We ran binary-encounter-Bethe (BEB) theory on Hartree-Fock orbitals with an ωB97M-V threshold on gaseous SiF3(iPr-amd) (name: (N,N'-diisopropylacetamidinato)trifluorosilane) (remark: this method missed its lab check) and found that its peak electron-impact total ionization cross section (TICS) is 27.2 Å². We ran binary-encounter-Bethe (BEB) theory on G0W0 levels//ωB97X-D3(BJ) on gaseous ScCl2(NEtMe) (name: dichloro(ethylmethylamido)scandium) (remark: not checked against measurements) and found that its peak electron-impact total ionization cross section (TICS) is 21.8 Å² and its electron energy at which the ionization cross section peaks is 72 eV. We ran binary-encounter-Bethe (BEB) theory on G0W0 levels//ωB97X-D3(BJ) on gaseous PbOF (name: fluorooxolead) (remark: this method missed its lab check; too low, as an outer core shell is left out) and found that its peak electron-impact total ionization cross section (TICS) is 6.62 Å². When gaseous ZnMe(hfac) (name: (hexafluoroacetylacetonato)(methyl)zinc) is calculated with binary-encounter-Bethe (BEB) theory on G0W0 levels//ωB97X-D3(BJ) (remark: this method missed its lab check), the peak electron-impact total ionization cross section (TICS) is 23.3 Å².